Na2TaSbO6 in P21/m, monoclinic; G0W0 with the Bethe-Salpeter equation (from r2SCAN); theoretical optical gap by G0W0 and the Bethe-Salpeter equation 4.53 eV; energy of the lowest direct exciton by G0W0 and the Bethe-Salpeter equation 4.57 eV; theoretical binding energy of the exciton that the optical gap counts 0.40 eV
corundum-type Mg4Ta2O9 in P-3c1, trigonal; G0W0 with the Bethe-Salpeter equation (from r2SCAN); theoretical optical gap by G0W0 and the Bethe-Salpeter equation 5.87 eV; energy of the lowest direct exciton by G0W0 and the Bethe-Salpeter equation 5.87 eV; theoretical binding energy of the exciton that the optical gap counts 1.08 eV